{"compound": "InGaZnO4 (amorphous, quench rate = 270 K/ps)", "system": "O atom (bonded to 1 In and 2 Zn at 1.87 to 2.05 Å), defect-free, quenched sample 6", "method": "HSE06 on r²SCAN geometries", "remark": "such values missed their lab check; a learned potential made the glass", "¹⁷O C_Q [MHz]": 3.99}